{"compound": "interstitial H near the interface of amorphous Al2O3 on amorphous SiO2", "system": "1.5 Å into the amorphous Al2O3 from interface 1, bonded to 1 O at charge +1, bonded to 2 Al at charge -1", "method": "DFT-HSE06", "remark": "one site in one model; a metastable level; the H stays a proton, with its electrons on the stack's own atoms; its depth differs with its charge; this method missed its lab check; includes rebonding", "vertical trap level E_T − E_V(a-Al2O3) for charge 0 → +1 [eV]": 3.26, "reorganisation energy released in charge state +1 after vertical charge transition from 0 [eV]": 2.11, "ΔQ between the relaxed geometries of charge states +1 and 0 [amu^½ Å]": 4.4}